amorphous InGaZnO4 of low density (5.53 g/cm³), In atom (with a share of the trapped electrons; neighbours O at 2.18, 2.23, 2.28 and 2.38 Å; nearest metal Zn at 2.57 Å; 1.72 Å from the defect) at an O vacancy holding one H (charge -1; as H on metal; the missing O was bonded to 3 In and 1 Zn; nearest metals In at 1.7 Å, Zn at 2.0 Å, In at 2.5 Å, In at 2.7 Å and In at 2.8 Å) by DFT (r2SCAN) (remark: a learned potential made the glass; it may ionize in a larger cell; metals trap two of the electrons, and in HSE06 such forms are almost never as stable as charge +1) → change in atomic-sphere s occupancy Δn_s (same atom, with the defect minus without) 0.18